formula; case; theory; remark; d(Ru–N), mean over bonds between added atoms and substrate [Å]; d(Ru–Ta), mean over bonds between added atoms and substrate [Å]
hexagonal close-packed ruthenium (0001) with a thin melt-quenched TaN cap layer; 43 atoms/nm² layer, averaged over 2 samples, 101 Å² surface cell; DFT (r2SCAN); a learned potential made the layer; 2.21; 2.87